Computed values

gallium scandium aluminum oxide (GaScAl2O6) (R3), biaxially strained by +0.8% in the (11-20) plane by GGA-PBE => volume 10.0 Å³ per atom